Computed values

According to r2SCAN+rVV10, a surface N atom (bonded to 3 Ga, and to Ti of the adsorbate; 0.1 Å above the adsorbate-free surface's top heavy atom) beside intact adsorbed Ti(NMe2)4 on bare (10-10) face of GaN (coverage = 1.01/nm2) (remark: partly dissociated, with a bond stretched by over 18%) has an internuclear distance of the nitrogen-gallium bond of 1.96 angstrom and a N–Ti(ads) bond length of 2.02 angstrom.